| crystal | space group | case | method | avg. NN distance r_NN [Å] | slab thickness d between the centres of the outermost atoms [Å] | shortest interatomic distance d_min [Å] |
|---|---|---|---|---|---|---|
| GaAlPSb (11-20) | R3m | 8.3 Å film | PBE | 2.448 | 7.328 | 2.348 |